Calculated properties

## Y3N2 (space group C2/m), (001) surface
r2SCAN+rVV10 results
surface energy: 1.76 J/m2

## cubic ordered Mg0.75Zn0.25O (space group Pm-3m), (110)-oriented surface
DFT-r2SCAN results
surface energy: 1.62 J/m2

## ZrMoO5 (space group C2/c), (010) surface
DFT-r2SCAN results
surface energy: 0.53 J/m2

## orthorhombic Gd4C2I5 (space group Immm), (015)-oriented surface
DFT-r2SCAN results
surface energy: 0.13 J/m2

## LaPdIn2 (space group Cmcm), (010) surface
DFT (LDA) results
surface energy: 0.99 J/m2

## tetragonal Ba2Zn3As2O2 (space group I4/mmm), (105)-oriented surface
DFT-r2SCAN results
surface energy: 0.58 J/m2

## orthorhombic Rb2SiAs2 (space group Ibam), (010)-oriented surface
DFT-r2SCAN results
surface energy: 0.18 J/m2

## monoclinic Ba2Mg15Al2 (space group C2/m), (110)-oriented surface
r2SCAN+rVV10 results
surface energy: 0.79 J/m2